compound, case, functional, remark, result
"thermal ALD of NiSi on Ni/Si-terminated NiSi(010) (axes b < a < c) from NiCp(NO), then SiH4", "doses: 10 Pa for 2 s then 100 Pa for 10 s, with 5 s purges", a mean-field microkinetic model on rev-vdW-DF2 (worse than guessing on published processes), "this model missed its lab check; growth from the precursor alone may be false; the model has no sink for the precursor's carbon, so any that stays limits growth; no growth of NiSi, with solid Si3N4 favoured; that may be false, as this functional puts deposition too far uphill", net Ni growth per cycle (400 °C) 0.00 atoms/nm²; net Si growth per cycle (400 °C) 0.00 atoms/nm²
"thermal (non-plasma) ALD of Ni onto Ni(111) with sequential Ni(iPr-dad)2 and O2 exposures, Ni(iPr-dad)2 first", "doses: 10 Pa for 2 s then 100 Pa for 10 s, with 5 s purges, iPr-dad: 1,4-diisopropyl-1,4-diazabutadiene", a mean-field microkinetic model on rev-vdW-DF2 (worse than guessing on published processes), "this model missed its lab check; the growth of metal is probably false, as such processes give oxides; may miss an oxide, with no Hubbard U; the model has no sink for the precursor's carbon, so any that stays limits growth; saturation is unsure, as dense layers rebuild the surface; self-limited growth", net Ni growth per cycle (300 °C) 1.2 atoms/nm²; net Ni growth per cycle (400 °C) 1.7 atoms/nm²